* MoGa12 (Im-3m, No. 229): DFT-r2SCAN elastic shear modulus 58.3 GPa, Young's modulus E 142 GPa, Poisson's ratio 0.22, D_calc 6.73 g/cm3, B 84.7 GPa, universal anisotropic index 0.02
* Ti2TaGe6 (C222, No. 21): DFT-r2SCAN elastic shear modulus 111 GPa, Young's modulus E 262 GPa, Poisson's ratio 0.19, D_calc 8.31 g/cm3, B 138 GPa, universal anisotropic index 0.13
* Ti10PdSb5 (I422, No. 97): DFT-r2SCAN elastic shear modulus 67.2 GPa, Young's modulus E 172 GPa, Poisson's ratio 0.28, D_calc 6.84 g/cm3, B 131 GPa, universal anisotropic index 0.31
* Zr3RhPtAuZn3 (P-6): DFT-r2SCAN elastic shear modulus 55.3 GPa, Young's modulus E 148 GPa, Poisson's ratio 0.34, D_calc 10.2 g/cm3, B 148 GPa, universal anisotropic index 0.44
* CaPtRhO6 (P-31c, No. 163): DFT-r2SCAN elastic shear modulus 47.0 GPa, Young's modulus E 123 GPa, Poisson's ratio 0.31, D_calc 6.27 g/cm3, B 96.5 GPa, universal anisotropic index 0.74
* L12 VPt3: DFT-r2SCAN elastic shear modulus 116 GPa, Young's modulus E 302 GPa, Poisson's ratio 0.30, D_calc 17.8 g/cm3, B 251 GPa, universal anisotropic index 0.27
* TiNi4Pd (F-43m, No. 216): DFT-r2SCAN elastic shear modulus 101 GPa, Young's modulus E 262 GPa, Poisson's ratio 0.29, D_calc 8.98 g/cm3, B 208 GPa, universal anisotropic index 0.03
* YZrCo2Zn (Imm2, No. 44): DFT-r2SCAN elastic shear modulus 41.1 GPa, Young's modulus E 110 GPa, Poisson's ratio 0.33, D_calc 7.09 g/cm3, B 110 GPa, universal anisotropic index 0.64
* ScNi3B2 (Imma, No. 74): DFT-r2SCAN elastic shear modulus 122 GPa, Young's modulus E 310 GPa, Poisson's ratio 0.27, D_calc 6.62 g/cm3, B 220 GPa, universal anisotropic index 0.22
* ScZr2NiAu2Al3 (Amm2): DFT-r2SCAN elastic shear modulus 57.9 GPa, Young's modulus E 152 GPa, Poisson's ratio 0.31, D_calc 7.97 g/cm3, B 136 GPa, universal anisotropic index 1.5
* ZrNiSi3 (Cmmm, No. 65): DFT-r2SCAN elastic shear modulus 100 GPa, Young's modulus E 248 GPa, Poisson's ratio 0.24, D_calc 5.20 g/cm3, B 154 GPa, universal anisotropic index 0.15
* SrMgZn (P4/nmm, No. 129): DFT-r2SCAN elastic shear modulus 15.8 GPa, Young's modulus E 40.4 GPa, Poisson's ratio 0.28, D_calc 3.50 g/cm3, B 30.1 GPa, universal anisotropic index 1.2
* CrPO4 (Imma): r2SCAN+U elastic shear modulus 77.6 GPa, Young's modulus E 192 GPa, Poisson's ratio 0.24, D_calc 3.43 g/cm3, B 120 GPa, universal anisotropic index 0.40
* Y3Cu2Zn7 (R-3m, No. 166): DFT-r2SCAN elastic shear modulus 41.1 GPa, Young's modulus E 107 GPa, Poisson's ratio 0.29, D_calc 6.82 g/cm3, B 86.5 GPa, universal anisotropic index 0.09
* TiCuSi (Pnma, No. 62): DFT-r2SCAN elastic shear modulus 84.1 GPa, Young's modulus E 215 GPa, Poisson's ratio 0.28, D_calc 5.68 g/cm3, B 161 GPa, universal anisotropic index 0.43
* Ba2MgZn3Si4 (P-4m2): DFT-r2SCAN elastic shear modulus 43.9 GPa, Young's modulus E 106 GPa, Poisson's ratio 0.21, D_calc 4.72 g/cm3, B 61.7 GPa, universal anisotropic index 0.25
* Ru2Pt3 (R-3m, No. 166): DFT-r2SCAN elastic shear modulus 107 GPa, Young's modulus E 285 GPa, Poisson's ratio 0.34, D_calc 17.9 g/cm3, B 287 GPa, universal anisotropic index 1.3
* Sr2RhIrIn4 (Amm2): DFT-r2SCAN elastic shear modulus 27.6 GPa, Young's modulus E 71.6 GPa, Poisson's ratio 0.30, D_calc 7.98 g/cm3, B 55.1 GPa, universal anisotropic index 1.7
* FeCo3 (P2/m, No. 10): DFT-r2SCAN elastic shear modulus 109 GPa, Young's modulus E 277 GPa, Poisson's ratio 0.27, D_calc 8.63 g/cm3, B 202 GPa, universal anisotropic index 0.87
* Sr2HfSe4 (Pbam): r2SCAN+rVV10 elastic shear modulus 27.4 GPa, Young's modulus E 69.7 GPa, Poisson's ratio 0.27, D_calc 5.70 g/cm3, B 50.6 GPa, universal anisotropic index 0.36
* Sr3Mg3Ga8 (Immm): DFT-r2SCAN elastic shear modulus 37.4 GPa, Young's modulus E 89.8 GPa, Poisson's ratio 0.20, D_calc 4.80 g/cm3, B 49.7 GPa, universal anisotropic index 0.35
* thallium zinc phosphate (P2_1, No. 4): DFT-r2SCAN elastic shear modulus 17.8 GPa, Young's modulus E 47.5 GPa, Poisson's ratio 0.33, D_calc 5.75 g/cm3, B 45.6 GPa, universal anisotropic index 0.84
* Pd4Al (P2_13, No. 198): DFT-r2SCAN elastic shear modulus 44.8 GPa, Young's modulus E 124 GPa, Poisson's ratio 0.38, D_calc 10.2 g/cm3, B 177 GPa, universal anisotropic index 0.30
* Ta2Ni4Zn3 (P-3m1, No. 164): DFT-r2SCAN elastic shear modulus 43.6 GPa, Young's modulus E 121 GPa, Poisson's ratio 0.39, D_calc 11.3 g/cm3, B 191 GPa, universal anisotropic index 10
* BaCuGe (P2_13, No. 198): DFT-r2SCAN elastic shear modulus 22.4 GPa, Young's modulus E 58.7 GPa, Poisson's ratio 0.31, D_calc 6.01 g/cm3, B 51.6 GPa, universal anisotropic index 0.16
* Mn2Te2Se (R-3m, No. 166): r2SCAN+rVV10 elastic shear modulus 15.1 GPa, Young's modulus E 39.6 GPa, Poisson's ratio 0.31, D_calc 6.08 g/cm3, B 31.2 GPa, universal anisotropic index 1.9
* Pt2Cu2Au3 (P-1): DFT-r2SCAN elastic shear modulus 34.0 GPa, Young's modulus E 96.1 GPa, Poisson's ratio 0.41, D_calc 17.2 g/cm3, B 180 GPa, universal anisotropic index 1.2
* LaRhO3 (Pnma): DFT-r2SCAN elastic shear modulus 63.5 GPa, Young's modulus E 171 GPa, Poisson's ratio 0.35, D_calc 7.68 g/cm3, B 190 GPa, universal anisotropic index 1.4 [measured: density 7.866 g/cm³ (perovskite, from unit-cell volume)]
* Y8CuTe4Se3 (R-3m, No. 166): r2SCAN+rVV10 elastic shear modulus 37.5 GPa, Young's modulus E 94.9 GPa, Poisson's ratio 0.27, D_calc 5.98 g/cm3, B 67.6 GPa, universal anisotropic index 1.4
* C3H18ClLaNO13P3 (Cc): r2SCAN+rVV10 elastic shear modulus 15.9 GPa, Young's modulus E 40.4 GPa, Poisson's ratio 0.28, D_calc 2.38 g/cm3, B 28.6 GPa, universal anisotropic index 1.2
* CeMnSi2 (Cmcm, No. 63): DFT-r2SCAN elastic shear modulus 64.9 GPa, Young's modulus E 155 GPa, Poisson's ratio 0.20, D_calc 5.59 g/cm3, B 84.6 GPa, universal anisotropic index 0.08
* LiTa6O15 (Pmc2_1, No. 26): DFT-r2SCAN elastic shear modulus 81.1 GPa, Young's modulus E 211 GPa, Poisson's ratio 0.30, D_calc 7.57 g/cm3, B 177 GPa, universal anisotropic index 2.0